(112̄0) Ga₂NP surface in No. 156, 3.6 Å thick film / DFT-PBE / surface energy: 0.24 J/m2
palladium selenide Pd₄Se in No. 114, (0 0 1)-oriented surface, 8.5 Å thick film / DFT-PBEsol / work function: 4.84 eV
magnesium tin oxide MgSnO₂ in No. 6, Ga-on-Mg substitution (Ga_Mg) (site 2 of 3), 1/6 substitution / PBEsol+D3(BJ) (remark: doubtful) / net spin moment of the cell: 0.001 μB / largest spin moment on one atom: 0.000 μB
barium copper oxide Ba₂CuO₃ in No. 71, (0 0 1)-oriented surface, 19.4 Å thick film / DFT-PBE (remark: doubtful) / density of states within about 0.2 eV of the Fermi level: 0.122 states/eV per atom
LiAg₃ intermetallic in No. 194, neutral Ag vacancy (V_Ag), 24-atom cell, Ag-rich growth conditions / DFT-PBEsol / defect formation energy: 0.94 eV
CaHfPt₂ intermetallic in No. 38, (0 1 0)-oriented surface, 10.1 Å thick film / PET-OMAD-S (machine-learned potential) / surface energy: 1.31 J/m2
scandium indium aluminum nitride Sc₃InAlN₅ in No. 107, (1 1 0)-oriented surface, 8.8 Å thick film / PET-OMat-S (machine-learned potential) / surface energy: 0.87 J/m2
CO₂ in No. 152, B-on-C substitution (B_C), 1/9 substitution / PW91 (remark: doubtful: it includes the strain energy of another functional's geometry) / substitution energy: -3.25 eV
(1 1 0) L21 Co₂MnGa surface, 4.0 Å thick film / PET-OMat-S (machine-learned potential) / surface energy: 2.00 J/m2
CaFCl, neutral F vacancy (V_F) (site 1 of 3) in a sheet, supercell of 36 atoms / DFT-PBE (remark: doubtful) / work function: 2.74 eV
Ge3Si in P3m1, (11-20) surface, 5.9 Å film, hydrogen-capped / hybrid DFT (HSE06) / computed band gap: 2.71 eV
(0 1 0) GeSiO₄ surface in No. 14, 8.7 Å thick film / DFT (r2SCAN) (remark: doubtful: it includes the strain energy of another functional's geometry) / surface energy: 1.27 J/m2
LiNCO in No. 8 / DFT-PBE / lattice constant a: 5.714 Å / lattice constant b: 3.301 Å / lattice constant c: 5.160 Å / density: 1.800 g/cm³ / mean distance to the nearest neighbour: 1.447 Å / mean distance from Li to its 6 nearest neighbours: 2.247 Å
Si₂GeS₆ in No. 5 / DFT-PBE / computed band gap: 1.76 eV
SbAlSe₃ in No. 156 / PBE+D3(BJ) (remark: doubtful) / mean electronic relative permittivity: 11.35 / long-wavelength refractive index (mean over directions): 3.370
W₄SeS₇, neutral S vacancy (V_S) (site 2 of 3) in a sheet, supercell of 36 atoms / GFN1-xTB (tight binding) / computed widest gap near the Fermi level: 1.409 eV / computed gap between filled and empty levels: 1.409 eV
CaHfS3 in R32 / HSE06@PBE / computed band gap: 2.78 eV
CaIn intermetallic in No. 139 / DFT (LDA) / density of states within about 0.4 eV of the Fermi level: 0.452 states/eV per atom
(112̄0) Zn₅SSe₂Te₂ surface in No. 160, 8.1 Å thick film / SevenNet-0+D3(BJ) (machine-learned potential) / surface energy: 0.46 J/m2
hafnium tungsten telluride HfWTe₈ in No. 89, (1 0 0)-oriented surface, 19.4 Å thick film / DFT-PBE (remark: doubtful: it includes the strain energy of another functional's geometry) / surface energy: 0.10 J/m2
indium gallium aluminum arsenide InGaAlAs₃ in No. 156 / PET-OMat-S+D3(BJ) (machine-learned potential) / energy of formation: -0.26 eV/atom
copper zinc oxide CuZnO₂ in No. 156 / DFT (LDA) / density of states within about 0.4 eV of the Fermi level: 0.701 states/eV per atom
sodium silver oxide NaAgO in No. 216, (1 1 0)-oriented surface, 6.0 Å thick film / PBE+D3(BJ) / electron affinity: 3.50 eV
hafnium tungsten oxide HfWO₄ in No. 65, subjected to -1% equibiaxial strain parallel to (001), a {001} plane of the underlying tetragonal lattice / r²SCAN+D3(BJ)-ATM / density of states within about 0.4 eV of the Fermi level: 0.603 states/eV per atom
barium magnesium lead antimonide Ba₂Mg₄Pb₃Sb in No. 115 / vdW-DF-C09 (remark: doubtful: it includes the strain energy of another functional's geometry) / energy of formation: -0.49 eV/atom
AlGa₂SbAs₂ in No. 156 / PET-OMAD-S (machine-learned potential) / volume: 24.7 Å³/atom
NbNi₂In intermetallic in No. 123, (1 1 0)-oriented surface, 4.4 Å thick film / DFT-PBEsol / surface energy: 1.41 J/m2
AuCuFe₂Bi₂ intermetallic in No. 115, (0 0 1)-oriented surface, 7.6 Å thick film / DFT-PBE / surface energy: 0.42 J/m2
In₂C₃N₆ in No. 167 / PET-MAD-S 1.6 (machine-learned potential) / energy of formation: -0.10 eV/atom
Pb₈Se₃STe₄ in No. 166 / r²SCAN+rVV10 (remark: doubtful: it includes the strain energy of another functional's geometry) / energy of formation: -0.58 eV/atom
chalcopyrite AgInSe2 in I-42d, (110) surface, 13.1 Å film / HSEsol / ionization energy: 6.22 eV
InS in Pnnm, Cd substituting for In, 1 in 16 / MACE-MPA-0 (machine-learned potential) / substitution energy: 0.44 eV